Computed values

1. m-ZrO2, Pd atom occupying a Zr lattice site, charge -3, spin 1/2, about C1 symmetry, nucleus: Zr with 7 O at 1.96 to 2.31 Å, 3.69 Å from the atom with the most spin: r2SCAN on HSE06 geometries (remark: hardly checked against measurements for such a metal; the isotropic part lacks core polarization; in a test radical the isotropic part was over 25% off the all-electron value) anisotropic component (A∥ − A_iso)/2 of the ⁹¹Zr hyperfine tensor 0.61 MHz